Calculated properties

Sr4Nb2O9 in P-1; DFT (r2SCAN); bulk modulus 117 GPa
F13Hf2Na5 in C2/m, monoclinic; DFT (r2SCAN); bulk modulus 52 GPa
Ba2Mn(AsO4)2 in P21/c; r²SCAN+U; bulk modulus 61 GPa
ordered Sr0.5Ca0.5Cu2Al in P-6m2, hexagonal; DFT (r2SCAN); bulk modulus 60 GPa
LaScPd2Zn2 in P-3m1; DFT (r2SCAN); bulk modulus 87 GPa
6H-CdI2 in P3m1, trigonal; r²SCAN+rVV10; bulk modulus 19 GPa; vs observed: CdI2 (CdI2 type, P-3m1): bulk modulus = 18.04 GPa (298 K, isothermal, Hill average of single-crystal elastic constants, Brillouin scattering)
Al3Ca3Ga in C2/m, monoclinic; DFT (r2SCAN); bulk modulus 44 GPa
Ba3P4 in Fdd2, orthorhombic; r²SCAN+rVV10; bulk modulus 40 GPa
Mn3Rh in I4/mmm; DFT (r2SCAN); bulk modulus 121 GPa
Ir2NiSc3Sn3 in P-62m, hexagonal; DFT (r2SCAN); bulk modulus 136 GPa
FePd5Te in P4/mmm, tetragonal; DFT (r2SCAN); bulk modulus 145 GPa
Ge4La2PtRh in Amm2, orthorhombic; DFT (r2SCAN); bulk modulus 107 GPa